{"compound": "TeOF2", "space_group": "P4_1", "method": "r2SCAN+rVV10", "formation enthalpy [eV/atom]": -1.9}
{"compound": "SnO2", "space_group": "Imm2", "lab value": "SnO2 (tetragonal, P42/mnm): formation enthalpy -580.7 kJ/mol (298 K)", "method": "hybrid DFT (HSE06)", "formation enthalpy [eV/atom]": -1.5}
{"compound": "Sc(OH)2Br", "space_group": "C2/m", "method": "DFT (r2SCAN)", "formation enthalpy [eV/atom]": -2.0}
{"compound": "PbGeF8", "space_group": "C2/m", "method": "r2SCANh", "formation enthalpy [eV/atom]": -2.3}
{"compound": "Ni19O21", "space_group": "Immm", "method": "r2SCAN+U", "formation enthalpy [eV/atom]": -1.1}
{"compound": "anhydrite III (calcium sulfate)", "space_group": "P6_422", "lab value": "formation enthalpy -340.64 kcal/mol (soluble α, 298 K)", "method": "DFT (r2SCAN)", "formation enthalpy [eV/atom]": -2.4}
{"compound": "CsK2Cd3P3", "space_group": "P6_3/mcm", "method": "DFT (r2SCAN)", "formation enthalpy [eV/atom]": -0.5}
{"compound": "ZnSi4P4Br2", "space_group": "P-3m1", "method": "r2SCAN+rVV10", "formation enthalpy [eV/atom]": -0.4}
{"compound": "NaAgI2", "space_group": "P3m1", "method": "r2SCAN+rVV10", "formation enthalpy [eV/atom]": -0.8}
{"compound": "RuBe2", "space_group": "Amm2", "system": "non-spin-polarized", "method": "DFT (r2SCAN)", "formation enthalpy [eV/atom]": -0.1}
{"compound": "Cs2KCeI6", "space_group": "Fm-3m", "method": "r2SCAN+U", "formation enthalpy [eV/atom]": -1.7}
{"compound": "PH4Cl3", "space_group": "P-1", "method": "r2SCAN+D4", "formation enthalpy [eV/atom]": -0.5}